Calculated properties

When Al$_3$Ni$_2$Ti in P4/mmm is calculated with MS2, the volume is 13.1 A^3/atom.
When Pt$_2$PdFe in P4/mmm ([110] axis strained uniaxially by +0.75%) is calculated with PET-OMat-S (machine-learned potential), the strain energy is 0.573 meV per atom and the uniaxial tensile stress (negative in compression) is 1.599 GPa.
When ZrTa3Si4Te4 in I4mm (+2.4% biaxial strain in the (001) plane, other dimensions held) is calculated with rVV10 (remark: without LO-TO splitting), the highest Γ-point phonon frequency is 359 cm-1.
We ran r2SCAN on PbKF$_3$ in Pmmn and found that its relative permittivity ε$_r$ (electronic contribution, averaged over directions) is 2.461 and its directionally averaged long-wavelength refractive index is 1.569.
When RbInSe in Cmcm (-1% uniaxial strain along [010]) is calculated with MACE-MPA-0 (machine-learned potential) (remark: without LO-TO splitting), the highest Γ-point phonon frequency is 163 cm-1.
We ran BEEF-vdW on Ga$_2$In$_2$TeS$_5$ in Cm and found that its ΔE$_f$ is -0.60 eV/atom.
We ran PET-OMat-S (machine-learned potential) on GaAl4N2As3 in I-4m2 and found that its C$_{44}$ is 72.07 GPa, its Poisson's ratio (Voigt–Reuss–Hill average) is 0.266, its empirical-model Hv is 7.912 GPa, its longitudinal wave velocity of the polycrystalline aggregate is 6.308 km s⁻¹, its transverse elastic wave velocity in the polycrystal is 3.563 km s⁻¹ and its Debye temperature from elastic constants is 456.1 K.
When GaTa$_2$Si in R3m is calculated with r2SCAN, the volume is 17.4 A^3/atom.